Simulation summary

r²SCAN run on amorphous-phase InGaZnO4, O atom (bonded to 2 In and 1 Ga; 2.86 Å from the defect) at an O vacancy holding one H (charge -1; as H on metal; the missing O was bonded to 2 Ga and 1 Zn; nearest metals In at 2.0 Å, In at 2.1 Å, In at 2.4 Å, Ga at 2.8 Å and Ga at 3.5 Å) (remark: not checked against measurements; a learned potential made the glass; it may ionize in a larger cell; metals trap two of the electrons, and in HSE06 such forms are almost never as stable as charge +1; without the cell's charged background, about 0.2 eV higher per unit of positive charge; with the core hole its sign may differ) finished: initial-state ΔBE(O 1s) vs. the O mean in the defect-free film = -0.58 eV, O 1s BE shift (initial state only, same atom, defective minus pristine) = -0.06 eV